Calculated properties

hybrid DFT (HSE06) predicts that Ga on Pb's site in galena (PbS) (Fm-3m) has a d_min(Ga–S), q = +1 of 2.30 Å, a Δr(Ga) from the lattice site, q = +1 of 0.68 Å, a d_min(Ga–S), q = -1 of 2.98 Å and a Δr(Ga) from the lattice site, q = -1 of 0.02 Å.
hybrid DFT (HSE06) predicts that an H interstitial near the Al2SiO5/GaN(0001) interface (2.5 Å into the amorphous Al2SiO5 from interface 1, the Ga face, (0001), of GaN against Al2SiO5, bonded to 1 O at charge +1, bonded to 1 Al + 1 Si at charge -1) (remark: one site in one model) has a spin-only total magnetic moment of the supercell, charge state -1 of 0.00 Bohr magnetons, a minimum bond length at the H atom (H–Si bond), charge state -1 of 1.589 Å and an IAO charge of the H atom, charge state -1 of -0.23 e.
DFT (r2SCAN) predicts that an interstitial Pt atom in zinc-blende BAs has a Bader charge on Pt for defect charge state q = +2 of -0.56 e, a Bader charge on Pt for defect charge state q = +1 of -0.53 e and a Bader charge on Pt for defect charge state q = 0 of -0.59 e.
G0W0@ωB97X-D3(BJ)//ωB97X-D3(BJ) gives gaseous Zr(MeCp)2Me (name: methylbis(methylcyclopentadienyl)zirconium) (remark: not checked against measurements) a BE of occupied level 13 (levels counted from the highest, degeneracies grouped) of 16.6 eV, a BE of occupied level 14 (levels counted from the highest, degeneracies grouped) of 17.6 eV, a BE of occupied level 15 (levels counted from the highest, degeneracies grouped) of 18.0 eV, a BE of occupied level 16 (levels counted from the highest, degeneracies grouped) of 20.4 eV, a BE of occupied level 17 (levels counted from the highest, degeneracies grouped) of 21.3 eV and a BE of occupied level 18 (levels counted from the highest, degeneracies grouped) of 22.3 eV.
DFT (r2SCAN) predicts that an ordered alloy with O on 1 of 8 N sites in AlN (P63mc) (wurtzite structure, neutral Al8N7O cell of symmetry Cm, in shear on (10-10) along [-12-10], other stresses relaxed) (remark: the cell distorts with no load, and only one orientation of that was followed) has a total magnetization per 16-atom cell under 17.5% shear strain of 1 Bohr magnetons, a total magnetization per 16-atom cell under 21% shear strain of 1 Bohr magnetons, a total magnetization per 16-atom cell under 22.6% shear strain of 1 Bohr magnetons and a total magnetization per 16-atom cell under 24.5% shear strain of 1 Bohr magnetons.
optB86b-vdW on r2SCAN geometries predicts that Sn incorporated on the N sublattice in MoN (Pnma) (remark: not checked against measurements; the perfect host can distort, which makes this less sure) has a dissolution energy of Sn with bulk Sn and N2 as reference states of 9.13 eV.
PW6B95-D3(BJ) on a saddle from the learned potential OrbMol-v2 gives the vapor-phase conversion of Pt(CH3)2(CO) into PtH(CH3)2I(CO) via HI oxidative addition (remark: not checked against measurements; DFT didn't confirm this saddle) a relative electronic energy of the singlet TS for step 2 of 2 (separated reactants taken as zero) of -63.0 kJ/mol.
r2SCAN+rVV10//rev-vdW-DF2 predicts that SiCl* + H* → HCl* + Si* on CoSi2 (110), mixed Co–Si terminated surface (remark: the same calculation in rev-vdW-DF2 missed its lab check) has a barrier height from the separately adsorbed reactants of 2.19 eV.
rev-vdW-DF2//r2SCAN+rVV10 predicts that the reaction H(g) + CH3* → CH4(g) (abstraction by a radical) at a surface Si atom at a step's edge on bilayer-stepped 4H-SiC(000-1), otherwise H-saturated (next to an H-covered Si atom, in-plane cell area 2.62 nm²) (remark: not checked against measurements) has an adsorption energy prior to reaction, negative for binding of -0.10 eV, an energy of the adsorbed products relative to the separated reactants, before desorption of -1.38 eV and a desorption energy of the gas-phase product of 0.14 eV.
a mean-field microkinetic model on rev-vdW-DF2 (worse than guessing on published processes) gives AB-type thermal ALD of Rh on Rh(100) (A = Rh(EtCp)(chd), B = O3) (doses: 10 Pa for 2 s then 100 Pa for 10 s, with 5 s purges, chd: 1,3-cyclohexadiene) (remark: this model missed its lab check; the model has no sink for the precursor's carbon, so any that stays limits growth; saturation is unsure, as dense layers rebuild the surface; self-limited growth) a net Rh GPC at 200 °C of 2.4 atoms/nm², a net Rh GPC at 300 °C of 2.5 atoms/nm² and a net Rh GPC at 400 °C of 1.9 atoms/nm².
DFT (r2SCAN) predicts that C at a vacancy of Al near Al on Hf's site in HfAl (Cmcm) (remark: another form has nearly the same energy) has a displacement of the C atom from the nearest ideal Al lattice site of 2.02 Å.
PBEsol on HSE06 geometries predicts that F on O's site next to Ga on Hf's site in HfZrO4 (Pc) (polar orthorhombic phase, Hf and Zr in alternate (001) planes, charge +1, spin 1/2, on the O site with 2 Hf and 1 Zr at a mean 2.11 Å, about C1 symmetry, nucleus: O with 2 Hf at 2.01 to 2.21 Å and 1 Zr at 2.16 Å, 2.68 Å from the atom with the most spin) (remark: a lower, rearranged state exists) has a ¹⁷O A_iso of -5.39 MHz, a ¹⁷O dipolar hyperfine coupling T (A∥ = a_iso + 2T) of -14.0 MHz, an electric quadrupole interaction constant eQV_zz/h of O-17 of 1.53 MHz and a site spin magnetisation (Voronoi-cell integration) of 0.088 electrons.
DFT (r2SCAN) predicts that Mo incorporated on the Ga sublattice in β-Ga2O3 (C2/m) (Ga site type: 6 × O at mean 2.00 Å, spin polarization 0 μB at q = +3 and 1 μB at q = +2, metastable minimum used for q = +3) (remark: such barriers missed their lab check, and real ones can be far lower) has a classical electron-capture energy barrier from the crossing of the configuration-coordinate curves, initial charge +3 of 0.60 eV and an electron capture barrier from Marcus theory (initial charge state +3) of 0.64 eV.
DD-PBE0 on HSE06 geometries predicts that the vacancy-Be pair (V_N–Be_B) in h-BN (at the measured lattice, charge -1, spin 1/2, about C2v symmetry, nucleus: N with 3 B at 1.43 to 1.47 Å, 1.47 Å from the atom with the most spin, mean of 2 alike) has an isotropic ¹⁴N hfcc of -3.09 MHz, a ¹⁴N dipolar HFCC A_dip (A∥ = A_iso + 2A_dip) of 0.20 MHz, a ¹⁴N nuclear quadrupole coupling constant of 0.52 MHz and a site spin magnetisation (Voronoi-cell integration) of 0.006 electrons.
PBEsol on HSE06 geometries predicts that the Li-Ge pair (Li_Ga–Ge_Ga) in hexagonal GaN (charge 0, spin 1/2, about Cs symmetry, nucleus: Ga with 4 N at 1.93 to 1.95 Å, 1.94 Å from the atom with the most spin) (remark: the isotropic part lacks core polarization) has a Fermi contact term for ⁶⁹Ga of -68.9 MHz and a dipolar hyperfine coupling T(⁶⁹Ga) (A∥ = A_iso + 2T) of -1.70 MHz.
LAK ΔSCF on r2SCAN geometries predicts that an O atom (neighbours Ga at 1.91 Å (which has 3 O), Zn at 1.94 Å (4 O), Zn at 2.11 Å (4 O), Zn at 2.13 Å (4 O); 2.37 Å from the defect) at an O vacancy (charge 0; the missing O was bonded to 2 Ga and 1 Zn; nearest metals Ga at 1.4 Å, Ga at 1.5 Å, Zn at 2.1 Å, Zn at 3.1 Å and Ga at 3.1 Å) in amorphous ternary oxide containing gallium and zinc in a mole ratio of 2 to 1 (remark: not checked against measurements; a learned potential made the glass) has a ΔE_B(O 1s) with respect to the pristine-film O average of -0.12 eV.
r2SCAN ΔSCF on HSE06 geometries gives an O atom (bonded to 1 H at 0.97 Å and 2 Si at 1.74 to 1.87 Å; bonded to the added H; 1.0 Å into the amorphous SiO2 from the interface) at interstitial H (charge +1; 1.2 Å into the amorphous SiO2 from the interface) in a stack of SiO2 on (110)-oriented Si0.75Ge0.25 strained to match the silicon lattice (remark: atoms' shifts narrowly missed their lab check; one small model of the interface) a ΔBE(O 1s) vs. the interior mean of defect-free amorphous SiO2 of 2.26 eV.
rev-vdW-DF2//r2SCAN+rVV10 gives the ligand transfer F* + SiCl4 → Cl* + SiFCl3, which hands Cl to a top Al atom (originally bonded to 2 O and 2 F; already with 1 Cl in place of as many F) on fluorinated α-Al2O3(0001), with 10.2 F per nm² (1.37 nm² cell) (remark: not checked against measurements; the starting surface has a lower form) a pre-reaction adsorption energy, negative for a bound state of -0.25 eV, a ΔE from separated reactants to adsorbed products, prior to desorption of 0.56 eV and an energy change of reaction at infinite separation of reactants and products, using the lowest-energy form of the surface found of 0.77 eV.
transition-state theory with Eckart tunneling on ωB97M-V//ωB97X-D3(BJ) gives the gas-phase ligand exchange Pt(MeCp)(CH3)3 + Al(C2H5)3 → Pt(C2H5)(MeCp)(CH3)2 + Al(C2H5)2(CH3) (remark: not checked against measurements; a lower saddle may exist) a decadic logarithm of the fraction of reactive collisions in the infinite-pressure limit at 100 °C of -18.6, a decadic logarithm of the fraction of reactive collisions in the infinite-pressure limit at 200 °C of -16.4, a decadic logarithm of the fraction of reactive collisions in the infinite-pressure limit at 300 °C of -14.9 and a decadic logarithm of the fraction of reactive collisions in the infinite-pressure limit at 400 °C of -13.8.
RPBE on rescaled r2SCAN geometries predicts that Br trapped at a vacancy of Ir in IrAl (Pm-3m) (Br next to 8 Al and 5 Ir) (remark: not checked against measurements; the real crystal is probably full of vacancies, unlike this ideal one; the small cell strains the interstitial, raising its energy) has a binding energy of interstitial bromine to the vacancy excluding ZPE (positive for attraction) of 4.92 eV and an energy released when the vacancy captures an interstitial Br atom (positive if exothermic, with r²SCAN zero-point correction) of 4.95 eV.
TASK predicts that S replacing a dangling-bond N atom whose three back-bonds go to Ga, near the SiO2/Al0.25Ga0.75N interface on the polar faces of Al0.25Ga0.75N (d = 1.1 Å into Al0.25Ga0.75N, interface 2: N-polar Al0.25Ga0.75N(000-1)/SiO2) (remark: one site in one model; one charge is only metastable; the carrier is trapped on other atoms nearby; the same calculation in HSE06 missed its lab check) has an energy of the +2/+1 transition level relative to the valence-band edge of Al0.25Ga0.75N of -0.98 eV.
DD-PBE0 on HSE06 geometries gives the N-N pair (N_O–N_O) in HfO2 (Pca21) (charge +3, spin 1/2, on the O site with 3 Hf at a mean 2.10 Å and the O site with 4 Hf at a mean 2.18 Å, about C1 symmetry, nucleus: O with 4 Hf at 2.14 to 2.28 Å, 4.39 Å from the atom with the most spin) (remark: the electron may be partly the host's own) a ¹⁷O A_iso of -2.83 MHz, a ¹⁷O dipolar hyperfine coupling T (A∥ = a_iso + 2T) of -1.32 MHz and a site spin magnetisation (Voronoi-cell integration) of 0.007 electrons.
DFT (r2SCAN) predicts that an O atom (bonded to 1 Ga and 2 Zn; 3.65 Å from the defect) at interstitial H (charge -1; as H on metal; nearest metals Zn at 1.7 Å, Ga at 1.8 Å, Ga at 2.7 Å, Zn at 2.8 Å and Zn at 3.0 Å) in amorphous ternary oxide containing gallium and zinc in a mole ratio of 1 to 2 (remark: such values missed their lab check; a learned potential made the glass; usually not the lowest form at this charge; includes a lasting rearrangement of the glass) has a NQCC C_Q for ¹⁷O of 5.10 MHz and a η (EFG) of 0.81.
rev-vdW-DF2 on r2SCAN+rVV10 geometries gives the reaction In-O + HF → In-F + H-O of one molecule with one In-O bond in a-InGaZnO4 (at one 2.1 Å bond picked for a low product, with the attacked In bonded to 5 O, and the leaving O to 2 In and 2 Zn at angles of 101°, 119° and 128° to the bond) (remark: the same calculation in r2SCAN+rVV10 missed its lab check on reaction energies; a learned potential made the glass; the search is unsure in glasses with a metal; the molecule falls apart with no barrier; the attacked bond doesn't fully break) an overall reaction energy from the free gas molecule and guest-free glass to the product (negative if downhill) of -1.00 eV.
DFT (r2SCAN) gives NbC (Fm-3m) (tensile loading in the [111] direction, uniaxial stress state) an interatomic distance of the most elongated Nb-C neighbor pair at 0% strain in tension of 2.241 Å, an interatomic distance of the most elongated Nb-C neighbor pair at 1% strain in tension of 2.245 Å, an interatomic distance of the most elongated Nb-C neighbor pair at 2.5% strain in tension of 2.251 Å, an interatomic distance of the most elongated Nb-C neighbor pair at 5% strain in tension of 2.262 Å, an interatomic distance of the most elongated Nb-C neighbor pair at 7.5% strain in tension of 2.274 Å and an interatomic distance of the most elongated Nb-C neighbor pair at 10% strain in tension of 2.287 Å.
a mean-field microkinetic model on optB88-vdW//rev-vdW-DF2 (worse than guessing on published processes) predicts that thermal ALD of MoSi2 on Mo/Si-terminated tetragonal MoSi2(110) from MoH2Cp2, then SiH2I2 (doses: 10 Pa for 2 s then 100 Pa for 10 s, with 5 s purges) (remark: this model missed its lab check; the precursor already loosens a ligand as it lands; the model has no sink for the precursor's carbon, so any that stays limits growth; no growth of MoSi2, with solid C favoured; that may be false, as this functional puts deposition too far uphill) has a net Mo GPC at 200 °C of 0.00 atoms/nm², a net Si GPC at 200 °C of 0.00 atoms/nm², a net Mo GPC at 300 °C of 0.00 atoms/nm², a net Si GPC at 300 °C of 0.00 atoms/nm², a net Mo GPC at 400 °C of 0.00 atoms/nm² and a net Si GPC at 400 °C of 0.00 atoms/nm².
HISS gives a defect-free O site near the interface of a-SiO2 on the β-Ga2O3(-201) surface (1.4 Å into the amorphous SiO2 from interface 1, total charge +1, reaction: among the atoms of O-H, a step that breaks Ga-O and O-H and forms O-H) (remark: one path at one site in one model; a more direct path may be much lower; the products have a lower arrangement; not checked against measurements) a backward barrier of 0.21 eV.
RPBE//r2SCAN+rVV10 gives the ligand transfer F* + AlH(CH3)2 → H* + AlF(CH3)2, which hands H to a top Zr atom (originally bonded to 6 F) on β-ZrF4 (-111) facet (1.80 nm² surface cell) (remark: not checked against measurements) a pre-reaction adsorption energy, negative for a bound state of -0.38 eV, a ΔE_r from isolated reactants to desorbed products of 0.57 eV, a ΔE from separated reactants to adsorbed products, prior to desorption of -0.13 eV, a desorption energy of the volatile product of 0.70 eV and an energy change of reaction at infinite separation of reactants and products, using the lowest-energy form of the surface found of 0.21 eV.
DD-PBE0 on HSE06 geometries predicts that the N-B pair (N_O–B_Si) in hafnon (HfSiO4) (charge +3, spin 1/2, about C1 symmetry, nucleus: N with 1 O at 1.17 Å, part of the defect and with the most spin) has an isotropic ¹⁴N hfcc of 21.7 MHz, a ¹⁴N dipolar HFCC A_dip (A∥ = A_iso + 2A_dip) of 42.8 MHz, a ¹⁴N nuclear quadrupole coupling constant of 7.51 MHz and a site spin magnetisation (Voronoi-cell integration) of 0.715 electrons.
optB86b-vdW on r2SCAN geometries predicts that Sb incorporated on the Ru sublattice in RuSi (Pm-3m) (rich limits from the elemental reference phases or the onset of spontaneous vacancy formation, neglecting secondary compound phases) (remark: not checked against measurements; may not be converged with the cell's size) has a Sb impurity formation energy in the Ru-rich limit, referenced to bulk Sb of 5.85 eV and a Sb impurity formation energy in the Si-rich limit, referenced to bulk Sb of 5.25 eV.
PBEsol (partly with r2SCAN force constants) + T-matrix predicts that an interstitial H atom in ZnTe (F-43m) (charge state -1) (remark: not checked against measurements; the defect's scattering is probably a little low; a charged defect's resonance can depend on the cell's size; rough, as an atom is too loosely held to be harmonic) has a lowest phonon scattering resonance frequency (sharp or broad) from phase-shift analysis of 0.74 THz.
r2SCAN+rVV10 on rev-vdW-DF2 geometries predicts that an ordered monolayer of the aminosilane C10H12F5NSi (O-H* + R-SiMe2(NMe2) → O-SiMe2R* + HNMe2, R = pentafluorophenyl) on silanol-terminated alpha-quartz SiO2(0001) (9.7 OH nm⁻², all geminal) (molecular coverage 2.44 nm⁻², 2 per periodic cell) (remark: this kind of calculation missed its lab check; such changes were mostly too negative) has a ΔΦ (vacuum level shift, no band bending) of -0.11 eV.